First-principles data

Task: estimate the HSE06 hybrid DFT result for the BaPdF4(0 0 1) surface in I4/mcm (a half layer of Pd termination above 2 F, from the bulk band edges).
Answer: electron affinity 4.55 eV

Task: estimate the HSE06 hybrid DFT result for the ordered W0.25Mo0.75SeS(0001) surface in P3m1 (S termination above Mo, S and Se, from the bulk band edges).
Answer: electron affinity 4.60 eV

Task: estimate the r²SCAN+rVV10 with HSE06 band edges result for P on S's site in BaTeS3 in Pnma (site 8d at 0.12 0.51 0.84).
Answer: zero phonon line (electron capture at charge 0) 1.26 eV, relaxation energy (electron capture at charge 0) 0.46 eV, mean phonon energy (electron capture at charge 0) 24 meV, lower bound on the Huang Rhys factor (electron capture at charge 0) 18.9, classical barrier to nonradiative capture (electron capture at charge 0) 0.36 eV and emission peak if radiative (electron capture at charge 0) 0.81 eV

Q: What does r2SCAN meta-GGA give for Ba2LaFe3O9 in P-3m1?
A: The volume is 12.1 Å³/atom.